Calculated properties

| Crystal | System | Functional | Remark | Result |
|---|---|---|---|---|
| near-interfacial O_i defect in an a-HfO2/a-In3GaZn2O8 stack | 1.8 Å into the amorphous In3GaZn2O8 from interface 1, bonded to 1 Hf + 1 O at charge +2, bonded to 1 Hf + 2 Zn at charge -2 | hybrid DFT (HSE06) | one site in one model; a metastable level; its depth differs with its charge; this method missed its lab check | (-1/-2) charge transition level above the a-In3GaZn2O8 VBM 1.24 eV; EC − Et (-1/-2, a-In3GaZn2O8) 1.02 eV; (-1/-2) charge transition level above the a-HfO2 VBM 1.59 eV; EC − Et (-1/-2, a-HfO2) 3.97 eV |
| a-HfO2 with a surface OH coverage of 6.7 per nm² | reaction O-H* + Hf(NMe2)4 → O-Hf(NMe2)3* + HNMe2 (Hf(NMe2)4 = tetrakis(dimethylamido)hafnium) at a full inhibitor layer of (diethylamino)trimethylsilane (bound by SiMe3(NEt2) + H* → SiC3H9* + C4H11N; 2.5 per nm²), 1.19 nm² supercell, gas pressure 10 Pa | transition-state theory on ωB97M-V//r2SCAN+rVV10 | not checked against measurements; one patch of a glass that a learned potential made; the top may be a constrained point on the way into the layer; with estimated vibrations | Arrhenius activation energy of the reaction from the adsorbed state at 250 °C 1.62 eV; log10 of the first-order rate constant for reaction of the adsorbed species, in s⁻¹, at 250 °C -5.7; log10 of the reaction probability per surface collision at 250 °C -16.1 |
| a C dangling bond (backed by three Si) near the interface of Al2O3 on 4H-SiC(0001) | 0.9 Å into the 4H-SiC from interface 2, the C face, (000-1), of 4H-SiC against Al2O3, total charge 0, reaction: C• + H2 → C-H + H | LC-ωPBE | one path at one site in one model; the released atom ends up bonded, not free; the products have a lower arrangement; the same calculation in HSE06 missed its lab check | energy of the final state with respect to the neutral dangling bond plus free H2 0.63 eV |
| the reaction 3 [Al(N(CH3)2)3]2(g) + Ru(CO)5(g) → RuAl6(s) + 9 HN(CH3)2(g) + 9 CH3NCH2(g) + 5 CO(g) | - | RPBE//rev-vdW-DF2 | this method missed its lab check, putting depositions too far uphill | electronic energy change of the reaction, ΔE 14.37 eV; free energy change of the reaction at 200 °C, 1 bar of each gas -1.90 eV; free energy change of the reaction at 300 °C, 1 bar of each gas -5.01 eV; free energy change of the reaction at 400 °C, 1 bar of each gas -8.09 eV |